DFT results

Calculations on Co3RuPd4Si4 (space group I-42m) with HSE12s (remark: doubtful: the cell isn't fully relaxed) yield a calculated band-gap energy of 0.00 eV.
With PBEsol, we obtain for Zr3Nb2MoN6 (space group P3m1) a calculated band-gap energy of 0.00 eV.